First-principles data

Task: estimate the DFT-r2SCAN result for Hf6RuSn2 (P-62m).
Answer: N(EF) with SOC 0.80 per eV per atom

Task: estimate the DFT-r2SCAN result for NaBaRhH6 (F-43m).
Answer: second-order elastic constant C11 62.8 GPa, second-order elastic constant C12 20.7 GPa and second-order elastic constant C44 12.7 GPa

Q: What does r2SCAN+rVV10 give for C6H2N2S2 (P-1)?
A: The hole effective mass along a direction 9° from [1−11] is 1.7 mₑ, the hole effective mass along a direction 17° from [111] is 4.2 mₑ and the hole effective mass along a direction 16° from [10−1] is 19 mₑ.

Q: What does r2SCAN+rVV10 give for Tl2POF5 (I4mm)?
A: The average volume per atom is 16.1 Å^3/atom.

Q: What does DFT-r2SCAN give for Ni2Pd5Au2 (P-1)?
A: The local magnetic moment on Ni is 1.14 μ_B.

Task: estimate the DFT-HSE06 result for Rb3As2Br9 (P-3m1).
Answer: computed lowest direct bandgap 2.45 eV and computed SOC-corrected band gap 2.41 eV

Task: estimate the r2SCAN+rVV10 result for Ca2SnSe3 (P-3m1).
Answer: bulk/shear modulus ratio 1.61, longitudinal sound velocity 4.65 km s⁻¹, vt 2.71 km s⁻¹, Debye velocity 3.01 km s⁻¹, Debye temperature (ΘD) 300 K and minimum lattice thermal conductivity 0.63 W/mK

Task: estimate the r2SCAN+rVV10 result for C7H8AuBrN2 (P-1).
Answer: second-order elastic constant C24 -2.7 GPa, second-order elastic constant C25 -2.0 GPa, second-order elastic constant C26 -0.4 GPa, second-order elastic constant C34 5.5 GPa, second-order elastic constant C35 2.8 GPa and second-order elastic constant C36 0.6 GPa

Q: What does DFT-r2SCAN give for MgPtAuZn (I-4m2)?
A: The Mg–Au nearest-neighbor distance is 2.76 Å, the Mg–Pt nearest-neighbor distance is 2.76 Å and the Pt–Zn nearest-neighbor distance is 2.76 Å.

Task: estimate the DFT-r2SCAN result for BaAg2 (I41/amd).
Answer: color coordinate L* 85, CIELAB a* (+ red, − green) -4, color parameter b* 14 and chroma (C*ab) 15

Task: estimate the DFT-r2SCAN result for Ti3AuN (Cmcm).
Answer: reflectivity at 450 nm 49 %, reflectivity at 550 nm 54 %, reflectivity at 633 nm 57 % and reflectivity at 650 nm 57 %

Q: What does DFT-r2SCAN give for AgHg2PO4 (Pbam)?
A: The hole effective mass along the c axis is 0.45 mₑ, the hole mass along the b-axis is 0.76 mₑ and the hole effective mass along a is 0.95 mₑ.

Q: What does DFT-r2SCAN give for RbTlCr2O8 (P-3)?
A: The electron effective mass mn* (density of states) is 4.1 mₑ, the conduction-band effective DOS at room temperature is 2e+20 cm^-3, the energy of the next conduction band above the lowest one is 0.70 eV, the hole eff. mass is 4.2 mₑ, the m*_DOS,h is 8.3 mₑ and the effective density of states in the valence band at room temperature is 6e+20 cm^-3.

Task: estimate the DFT-r2SCAN result for In2WO6 (P212121).
Answer: electron effective mass mn* (density of states) 3.8 mₑ, conduction-band effective DOS at room temperature 1.8e+20 cm^-3, energy of the next conduction band above the lowest one 0.00 eV, hole eff. mass 5.9 mₑ, m*_DOS,h 7.7 mₑ and effective density of states in the valence band at room temperature 5.4e+20 cm^-3

Task: estimate the DFT-r2SCAN result for BaHAsO4·H2O (Pbca).
Answer: effective mass of electrons along the crystallographic b axis 0.50 mₑ, conduction-band effective mass along c 0.51 mₑ and effective electron mass in the a direction 0.51 mₑ

Q: What does DFT-r2SCAN give for AuSe2 (P21/m)?
A: The average volume per atom is 24.0 Å^3/atom.